Task: estimate the HSE06+D3(BJ) result for an O vacancy in the near-interface region of amorphous Al2O3 on a single WSe2 layer (5.5 Å into the amorphous Al2O3 from interface 2, at a site bonded to 3 Al) (remark: one site in one model; includes a wider rearrangement of the stack; an unsure charge correction; a lower structure may be missing; this method missed its lab check; includes rebonding).
Answer: ΔQ between the relaxed geometries of charge states +2 and 0 18.2 amu^½ Å

Q: What does HSE06-D3(BJ)//r2SCAN+rVV10 give for the reaction O-GaMe2* + O3 → O-GaMe(OOOMe)* (oxidant's insertion; following O-H* + GaMe3 → O-GaMe2* + CH4; the grafted Ga is bonded to one O and one OH of the surface) on alpha-cristobalite SiO2 (101) surface, single silanol coverage 4.9 /nm² (1.63 nm² cell) (remark: not checked against measurements; a higher saddle may lie on the way; a lower path may exist; one determinant describes ozone poorly; the saddle covers only a later part of the step; the saddle may be that of another motion)?
A: The activation energy from the start of the reaction path is 0.03 eV and the ETS − E(separated reactants) is -0.41 eV.

Q: What does r²SCAN give for an O atom (bonded to 1 In and 3 Zn; 2.94 Å from the defect) at interstitial H (charge -1; as H on metal; nearest metals Zn at 1.7 Å, In at 1.9 Å, Zn at 2.9 Å, Zn at 3.3 Å and Zn at 3.4 Å) in amorphous ternary oxide containing indium and zinc in a mole ratio of 1 to 1 (remark: not checked against measurements; a learned potential made the glass; usually not the lowest form at this charge; includes a lasting rearrangement of the glass; without the cell's charged background, about 0.2 eV higher per unit of positive charge; with the core hole its sign may differ)?
A: The initial-state O 1s binding energy relative to the average for oxygen in the defect-free film is -0.19 eV and the change in the atom's initial-state O 1s binding energy on introducing the defect is 0.17 eV.

Task: estimate the RPBE result for Cu_5 on clean IrO2(110) (lowest form found, unreacted with the surface) (remark: the same calculation in r2SCAN+rVV10 missed its lab check; may include a change of the surface itself; the thin slab distorts).
Answer: island binding energy per atom with respect to well-separated adatoms (> 0 if bound) 0.39 eV, ΔE for detaching one adatom to infinite separation on the surface 0.39 eV, energy per metal atom referenced to the bulk phase of the metal 0.29 eV, cluster binding energy per atom with respect to atoms in vacuum (> 0 if bound) 2.75 eV and energy cost of dividing into two surface-bound clusters with 3 and 2 atoms 0.46 eV

Q: What does r2SCAN+rVV10 give for Al/Zn(0001) (single adatom)?
A: The dTS(ad–Zn), shortest, lowest-barrier hop is 2.60 Å, the height above the topmost atom of the clean surface at the saddle point of the lowest-barrier hop is 2.11 Å, the QTAIM (Bader) charge at the saddle point of the lowest-barrier hop is 0.43 e and the unsigned Hirshfeld spin moment of the adatom in the transition state for the easiest hop is 0.00 μ_B.

Task: estimate the LAK on r2SCAN geometries result for a Ga atom (with a share of the trapped electrons; neighbours O at 1.86, 1.90 and 1.92 Å; nearest metal Ga at 2.55 Å; 1.46 Å from the defect) at an O vacancy (charge 0; the missing O was bonded to 2 Ga and 1 Zn; nearest metals Ga at 1.5 Å, Ga at 1.5 Å, Zn at 2.1 Å, Zn at 3.0 Å and Zn at 3.4 Å) in amorphous ternary oxide containing gallium and zinc in a mole ratio of 1 to 5 (remark: such values missed their lab check; a learned potential made the glass; the sign means little, as η is near 1).
Answer: C_Q (e²qQ/h) of ⁷¹Ga -17.7 MHz and quadrupolar asymmetry 0.93

Q: What does rev-vdW-DF2 on r2SCAN+rVV10 geometries give for the reaction Sn-O + HBr → Sn-Br + H-O of one molecule with one Sn-O bond in amorphous SnO2 (at one 2.06 Å bond picked as typical, with the attacked Sn bonded to 5 O, and the leaving O to 3 Sn at angles of 119° and 131° to the bond) (remark: the same calculation in r2SCAN+rVV10 missed its lab check on reaction energies; a learned potential made the glass; other bonds change too; the search is unsure in glasses with a metal; the molecule falls apart with no barrier)?
A: The overall reaction energy from the free gas molecule and guest-free glass to the product (negative if downhill) is 2.90 eV.

Q: What does rev-vdW-DF2 give for solid V(C11H21Si2)2 (C11H21Si2 has SMILES C[Si](C)(C)c1cc[c-]([Si](C)(C)C)c1) (molecular crystal, space group C2/c, 2 formula units per primitive cell)?
A: The average length of the V–C bonds is 2.257 Å, the shortest intermolecular C···H distance is 2.65 Å, the closest intermolecular H···H contact is 2.22 Å and the closest intermolecular C···C contact is 3.73 Å.

Q: What does LAK on r2SCAN geometries give for an O atom (bonded to 1 In and 2 Ga; to 1 In and 1 Ga without the defect; 3.47 Å from the defect) at interstitial H (charge -1; as H on metal; nearest metals Ga at 1.7 Å, Ga at 1.8 Å, Ga at 2.7 Å, Ga at 3.2 Å and Ga at 3.2 Å) in amorphous In-Ga oxide (In:Ga = 1:5) (remark: such values missed their lab check; a learned potential made the glass; usually not the lowest form at this charge)?
A: The C_Q (e²qQ/h) of ¹⁷O is 5.24 MHz.

Task: estimate the RPBE result for Ni-vacancy-assisted migration of Ni-site In in fcc nickel (path: the lowest for long-range travel) (remark: this method missed its lab check).
Answer: diffusion barrier at -1.5% volume change under isotropic (hydrostatic) strain 1.214 eV, diffusion barrier at +1.5% volume change under isotropic (hydrostatic) strain 1.146 eV, lowest migration barrier over all orientations under -2% biaxial strain in the (111) plane 1.239 eV, lowest migration barrier over all orientations under +2% biaxial strain in the (111) plane 1.129 eV, activation energy for migration in the most favorable orientation, uniaxially stressed along [100] to -1% strain 1.145 eV and activation energy for migration in the most favorable orientation, uniaxially stressed along [100] to +1% strain 1.125 eV

Q: What does r2SCAN with half a core hole give for an O atom (neighbours Ga at 1.81 Å (which has 4 O), Ga at 1.95 Å (5 O), In at 2.22 Å (6 O); 2.66 Å from the defect) at an O vacancy (charge 0; the missing O was bonded to 1 In and 3 Ga; nearest metals Ga at 1.6 Å, Ga at 1.7 Å, Ga at 2.3 Å, In at 2.7 Å and Ga at 3.2 Å) in amorphous ternary oxide containing indium and gallium in a mole ratio of 1 to 2 (1 eV broadening, energy scale calibrated to ZnO's measured peak) (remark: such values missed their lab check; a learned potential made the glass)?
A: The O K-edge onset energy (σ = 0.25 Mb) is 531.87 eV, the centroid energy of the O K-edge absorption spectrum between 528 and 548 eV is 538.85 eV, the O K-edge XAS peak position (1st of 4 peaks) is 533.2 eV, the absorption peak position E_peak at the O K edge (peak 2 of 4) is 536.6 eV, the energy position of peak 3 of 4 in the O K-edge absorption spectrum is 538.8 eV and the O K-edge XAS peak position (4th of 4 peaks) is 543.1 eV.

Q: What does HSE06 on r2SCAN+rVV10 geometries give for the antipolar Pbca phase of HfO2 with Sr substituted on 6.25% of the cation sites and 3.12% of the O sites vacant for charge compensation (clamped to the polar phase's (111) plane at 0% biaxial strain, in its own lowest orientation, one quasi-random Hf30Sr2O62 cell) (remark: not checked against measurements)?
A: The calculated band-gap energy (counting any defect levels) is 5.79 eV.

Task: estimate the B3LYP-D4/C-PCM result for transition state 2 in the cleavage of the Si-Si bond of Si(SiH3)(OH)2-SiH3, a cluster model of Si, by H2O in aqueous solution (2 further explicit waters, in pure water, direct path with no adduct; at this point: H transfer).
Answer: length of the Si–Si bond to the leaving group 4.064 Å and imaginary frequency magnitude 942 cm^-1

Task: estimate the r2SCAN on HSE06 geometries result for Ga at the Al position paired with F at the O position in α-alumina (charge 0, spin 1/2, about C1 symmetry, nucleus: O with 3 Al at 1.81 to 1.93 Å and 1 Ga at 2.25 Å, 2.25 Å from the atom with the most spin) (remark: this charge is never the stable one; in a test radical the isotropic part was over 25% off the all-electron value).
Answer: ¹⁷O A_iso -77.2 MHz and ¹⁷O dipolar hyperfine coupling T (A∥ = a_iso + 2T) -9.46 MHz

Q: What does HSE06 on r2SCAN geometries give for a Ga atom (bonded to 5 O; to 4 O without the defect; 2.50 Å from the defect) at interstitial H (charge -1; as a hydroxyl; nearest metals Ga at 2.5 Å, In at 2.5 Å, In at 2.9 Å, In at 2.9 Å and Ga at 2.9 Å) in amorphous In-Ga oxide (In:Ga = 2:1) (remark: such values missed their lab check; a learned potential made the glass; metals trap two of the electrons, and in HSE06 such forms are almost never as stable as charge +1; includes a lasting rearrangement of the glass)?
A: The C_Q (e²qQ/h) of ⁷¹Ga is 11.2 MHz.

Task: estimate the PBE0-D3(BJ)//ωB97X-D3(BJ) result for the gas-phase dissociative ionization e⁻ + MgCp(NEt2) → Mg(NEt2) + Cp⁺ + 2 e⁻ (remark: not checked against measurements).
Answer: reaction threshold energy from thermochemistry at 0 K 11.75 eV